First-principles data

According to r2SCAN, a Ga atom (bonded to 4 O; 3.14 Å from the defect) at an O vacancy holding one H (charge +1; as H on metal; the missing O was bonded to 1 In, 1 Ga and 2 Zn; nearest metals Zn at 1.6 Å, In at 2.2 Å, Zn at 2.6 Å, Ga at 3.1 Å and In at 3.4 Å) in amorphous phase of InGaZnO4 (270 K/ps quench) (remark: not checked against measurements; a learned potential made the glass; includes a lasting rearrangement of the glass; without the cell's charged background, about 0.2 eV higher per unit of positive charge; with the core hole its sign may differ) has an initial-state ΔBE(Ga 1s) vs. the Ga mean in the defect-free film of 0.26 eV and an initial-state Ga 1s core-level shift (CLS) from the same atom's binding energy in the pristine structure of 0.09 eV.